formula; symmetry; case; method; remark; min. optical phonon freq. at Γ (imag. as negative) [cm⁻¹]
CuAu-ordered silver indium selenide; P-4m2; -; DFT (PBEsol); -; 31.25
Sc2GaN3; P-3m1; -; DFT (PBEsol); -; 115.8
Al6PAs2Sb3; P3m1; +2.25% (0001) biaxial strain, out-of-plane dimension fixed; DFT (PBEsol); -; 36.59
Ba2ZrTiO6; P4mm; -; PET-MAD-S 1.6 (machine-learned potential); -; 92.48
MoZrN2; P-6m2; -; DFT (PBEsol); -; 135.7
ZrO2; P42/nmc; +1% uniaxial strain along [110], other dimensions held; rigid-ion Morse (force field); doubtful: the result may have an error that comes from the set-up or the analysis; 422.2
Ge3Si5; Cmm2; uniaxially strained by +0.8% along [010]; MACE-MPA-0 (machine-learned potential); -; 106.4
MoSe2; -; sheet, -1% biaxial strain in its plane; r2SCAN meta-GGA; -; 168.7
PbSnO3 (lead metastannate); P4mm; -; rev-vdW-DF2; -; -59.85
KCdSb; P4/nmm; -; DFT (PBEsol); doubtful: the k-mesh, or the interpolation on it, may be too coarse; 37.28
cubic potassium cadmium fluoride; Pm-3m; -; DFT-LDA; -; -58.83
epsilon-iron; -; -; DFT (PBE); -; 244.5
MoSn4S10; P-3m1; -; rVV10; -; -134.9
Ga4Te2SeS; P3m1; -; SevenNet-l3i5+D3(BJ) (machine-learned potential); -; 15.82
Ba2AlTaO6 (barium aluminum tantalate); Fm-3m; -; r2SCAN+rVV10; -; 143.2
Al2NP; R3m; -1.5% biaxial strain in the (0001) plane; DFT-LDA; -; 147.9